Computed values

bare Ru(0001), bis(ethylcyclopentadienyl)ruthenium adsorbed on a full inhibitor layer of diethyl sulfide (bound by Et2S → C2H5S* + C2H5*; 2.5 per nm²), 1.57 nm² cell by transition-state theory on optB88-vdW//r2SCAN+rVV10 (remark: not checked against measurements; with estimated vibrations) => Arrhenius activation energy of molecular desorption (250 °C) 0.91 eV, log10 of the rate constant of molecular desorption in s⁻¹ (150 °C) 7.4, log10 of the rate constant of molecular desorption in s⁻¹ (250 °C) 9.5, log10 of the rate constant of molecular desorption in s⁻¹ (350 °C) 10.9
bare TiN(100) slab, MoCl5 adsorbed on a full inhibitor layer of pivalic acid (bound by tBuCOOH → C5H9O2* + ½ H2; 3.9 per nm²), less one molecule per cell,, 1.78 nm² cell by transition-state theory on rev-vdW-DF2//r2SCAN+rVV10 (remark: not checked against measurements; each molecule is taken to wait as the bound ion; the adsorbed precursor is ionized, so this holds only at about one per cell; with estimated vibrations) => Arrhenius activation energy of molecular desorption (400 °C) 1.15 eV, log10 of the rate constant of molecular desorption in s⁻¹ (250 °C) 5.7, log10 of the rate constant of molecular desorption in s⁻¹ (400 °C) 8.2, log10 of the rate constant of molecular desorption in s⁻¹ (550 °C) 9.8
amorphous Al2O3 with 7.2 OH per nm², SiHCl3 adsorbed, 1.11 nm² cell by transition-state theory on optB88-vdW//r2SCAN+rVV10 (remark: not checked against measurements; includes a surface proton's move; one patch of a glass that a learned potential made; the slab has a lower form) => Arrhenius activation energy of molecular desorption (250 °C) 0.86 eV, log10 of the rate constant of molecular desorption in s⁻¹ (150 °C) 7.3, log10 of the rate constant of molecular desorption in s⁻¹ (250 °C) 9.2, log10 of the rate constant of molecular desorption in s⁻¹ (350 °C) 10.6, log10 of the rate constant of molecular desorption in s⁻¹ (450 °C) 11.5
methylated a-SiO2 slab modeling SiOCH, bearing 2.8 Si-CH3 groups and 1.4 OH groups per nm², RuO4 adsorbed on a full inhibitor layer of butanoic acid (bound by nPrCOOH + OH* → C4H7O2* + H2O; 0.7 per nm²), 1.45 nm² cell by transition-state theory on HSE06-D3(BJ)//r2SCAN+rVV10 (remark: not checked against measurements; one patch of a glass that a learned potential made; the slab may have a lower form; with estimated vibrations) => Arrhenius activation energy of molecular desorption (250 °C) 0.36 eV, log10 of the rate constant of molecular desorption in s⁻¹ (150 °C) 11.1, log10 of the rate constant of molecular desorption in s⁻¹ (250 °C) 12.0, log10 of the rate constant of molecular desorption in s⁻¹ (350 °C) 12.5
amorphous Si3N4 surface with 4.3 NH2 nm⁻² and 4.3 NH nm⁻², (cyclopentadienyl)tris(dimethylamido)hafnium adsorbed on a full inhibitor layer of trichloro(propyl)silane (bound by Si(nPr)Cl3 + H* → SiC3H7Cl2* + HCl; 2.6 per nm²), 1.16 nm² cell by transition-state theory on r2SCAN+rVV10 (remark: not checked against measurements; one patch of a glass that a learned potential made; the slab has a lower form; with estimated vibrations) => Arrhenius activation energy of molecular desorption (250 °C) 0.68 eV, log10 of the prefactor of molecular desorption in s⁻¹ (250 °C) 19.1, log10 of the rate constant of molecular desorption in s⁻¹ (150 °C) 11.0, log10 of the rate constant of molecular desorption in s⁻¹ (250 °C) 12.6
amorphous HfO2 with 6.7 OH per nm², bis(cyclopentadienyl)dimethylhafnium adsorbed on a full inhibitor layer of bis(dimethylamino)dimethylsilane (bound by SiMe2(NMe2)2 + H* → SiC4H12N* + C2H7N; 1.7 per nm²), less one molecule per cell,, 1.19 nm² cell by transition-state theory on optB88-vdW//r2SCAN+rVV10 (remark: not checked against measurements; one patch of a glass that a learned potential made; with estimated vibrations) => Arrhenius activation energy of molecular desorption (250 °C) 1.25 eV, log10 of the rate constant of molecular desorption in s⁻¹ (150 °C) 2.9, log10 of the rate constant of molecular desorption in s⁻¹ (250 °C) 5.8, log10 of the rate constant of molecular desorption in s⁻¹ (350 °C) 7.7
bare W(110), MoCl5 adsorbed on a full inhibitor layer of 1-hexene (bound by BuCHCH2 → C6H11* + ½ H2; 3.4 per nm²), less one molecule per cell,, 1.48 nm² cell by transition-state theory on r2SCAN+rVV10 (remark: not checked against measurements; with estimated vibrations) => Arrhenius activation energy of molecular desorption (400 °C) 2.64 eV, log10 of the prefactor of molecular desorption in s⁻¹ (400 °C) 18.7, log10 of the rate constant of molecular desorption in s⁻¹ (250 °C) -6.8, log10 of the rate constant of molecular desorption in s⁻¹ (400 °C) -1.1, log10 of the rate constant of molecular desorption in s⁻¹ (550 °C) 2.5
clean (110) facet of Mo, p-toluidine adsorbed, 1.12 nm² cell by transition-state theory on rev-vdW-DF2//r2SCAN+rVV10 (remark: this method missed its lab check on desorption) => Arrhenius activation energy of molecular desorption (250 °C) 3.25 eV, log10 of the rate constant of molecular desorption in s⁻¹ (150 °C) -18.7, log10 of the rate constant of molecular desorption in s⁻¹ (250 °C) -11.2, log10 of the rate constant of molecular desorption in s⁻¹ (350 °C) -6.2, log10 of the rate constant of molecular desorption in s⁻¹ (450 °C) -2.7
amorphous TiO2 with 4.1×10¹⁴ OH/cm², tricarbonyl(trimethylenemethane)ruthenium adsorbed on a full inhibitor layer of acetic acid (bound by AcOH + OH* → C2H3O2* + H2O; 4.1 per nm²), 1.46 nm² cell by transition-state theory on rev-vdW-DF2//r2SCAN+rVV10 (remark: not checked against measurements; one patch of a glass that a learned potential made; with estimated vibrations) => Arrhenius activation energy of molecular desorption (250 °C) 0.57 eV, log10 of the rate constant of molecular desorption in s⁻¹ (150 °C) 10.8, log10 of the rate constant of molecular desorption in s⁻¹ (250 °C) 12.1, log10 of the rate constant of molecular desorption in s⁻¹ (350 °C) 12.9